First-principles data

DFT-r2SCAN run on Cu9Al3Sn (space group P-43m, No. 215) finished: avg. imaginary dielectric constant from band-to-band transitions (800–2500 nm) = 65.0, ⟨σ_abs⟩/V over the 700–1350 nm band for a small sphere in H₂O = 3.4 μm² per μm³, ⟨σ_abs⟩/V over the 400–700 nm band for a small sphere in H₂O = 13.8 μm² per μm³
DFT-r2SCAN run on Rb2K4O (space group I4/mmm, No. 139) finished: avg. imaginary dielectric constant from band-to-band transitions (800–2500 nm) = 3.4, ⟨σ_abs⟩/V over the 700–1350 nm band for a small sphere in H₂O = 68.6 μm² per μm³, ⟨σ_abs⟩/V over the 400–700 nm band for a small sphere in H₂O = 20.0 μm² per μm³
DFT-r2SCAN run on MnHg2In4Sn2 (space group C2/m, No. 12) finished: avg. imaginary dielectric constant from band-to-band transitions (800–2500 nm) = 75.8, ⟨σ_abs⟩/V over the 700–1350 nm band for a small sphere in H₂O = 2.4 μm² per μm³, ⟨σ_abs⟩/V over the 400–700 nm band for a small sphere in H₂O = 10.3 μm² per μm³
DFT-r2SCAN run on DyMgNi4 (space group F-43m, No. 216) finished: avg. imaginary dielectric constant from band-to-band transitions (800–2500 nm) = 52.6, ⟨σ_abs⟩/V over the 700–1350 nm band for a small sphere in H₂O = 4.2 μm² per μm³, ⟨σ_abs⟩/V over the 400–700 nm band for a small sphere in H₂O = 21.3 μm² per μm³